DFT results

the (010) GeNiPtSi surface (space group P2_1/m) (5.4 Å film) was studied in MACE-MPA-0 (machine-learned potential), where its surface formation energy equals 1.32 J/m^2.